Q: What does DFT (r2SCAN) give for BiCuOS in C2221?
A: The hole mass (along c) is 0.96 m_e, the hole mass (along a) is 1.4 m_e and the hole mass (along b) is 20 m_e.

Q: What does DFT (r2SCAN) give for tetragonal Ge2LaMgZn in No. 119?
A: The mean Bader charge (La) is 1.46 e, the mean Bader charge (Mg) is 1.55 e, the mean Bader charge (Zn) is -0.16 e and the mean Bader charge (Ge) is -1.43 e.

Task: estimate the DFT (r2SCAN) result for tetragonal FePtRhW in No. 119.
Answer: mean Bader charge (W) 0.98 e, mean Bader charge (Fe) 0.50 e, mean Bader charge (Rh) -0.50 e and mean Bader charge (Pt) -0.99 e

Task: estimate the r2SCAN+rVV10 shifted to the HSE06 gap result for hexagonal FrPo2Y in No. 194.
Answer: refractive index at 589 nm (across c) 3.24 and refractive index at 589 nm (along c) 3.18